Computed values

| Crystal | System | Functional | Remark | Result |
|---|---|---|---|---|
| Si(100)-(2×1) slab fully Cl-capped at the dimers, one Cl per dimer atom | etch step (*Si)2(*SiCl)Si• + CH3Cl(g) → (*Si)2(*SiCl)SiCl + CH3(g) (the dangling bond taking Cl from CH3Cl), 1.18 nm^2 surface supercell | transition-state theory on r2SCAN+rVV10 | this method missed its lab check on barriers; semilocal DFT tends to lower or remove radicals' barriers | log10 of the rate of passing over the activation barrier in s⁻¹ per available site, gas reactant at 1 Torr, 25 °C 3.5; log10 of the rate of passing over the activation barrier in s⁻¹ per available site, gas reactant at 1 Torr, 250 °C 3.2; log10 of the rate of passing over the activation barrier in s⁻¹ per available site, gas reactant at 1 Torr, 600 °C 3.3; log10 k (k in s⁻¹) at 25 °C, starting from the adsorbed state 9.4; log10 k (k in s⁻¹) at 250 °C, starting from the adsorbed state 10.7; log10 k (k in s⁻¹) at 600 °C, starting from the adsorbed state 11.4 |
| α-cristobalite SiO2(101) with 4.9 single silanols per nm² | reaction O-Zr(NEtMe)3* + NH3 → O-Zr(NH2)(NEtMe)2* + HNEtMe (co-reactant's ligand exchange; following O-H* + Zr(NEtMe)4 → O-Zr(NEtMe)3* + HNEtMe; the grafted Zr is bonded to one O and one OH of the surface), 1.63 nm² cell | transition-state theory on HSE06-D3(BJ)//r2SCAN+rVV10 | r2SCAN+rVV10 missed its lab check on barriers; a lower path may exist; the products lie above the transition state | log10 of the gas-surface reaction rate in s⁻¹ per free site at a reactant gas pressure of 1 Torr and 100 °C 4.2; log10 of the gas-surface reaction rate in s⁻¹ per free site at a reactant gas pressure of 1 Torr and 200 °C 3.7; log10 of the gas-surface reaction rate in s⁻¹ per free site at a reactant gas pressure of 1 Torr and 300 °C 3.3; log10 of the gas-surface reaction rate in s⁻¹ per free site at a reactant gas pressure of 1 Torr and 400 °C 3.1; log10 k (s⁻¹) for barrier crossing from the adsorbed state, 100 °C 5.0; log10 k (s⁻¹) for barrier crossing from the adsorbed state, 200 °C 6.5 |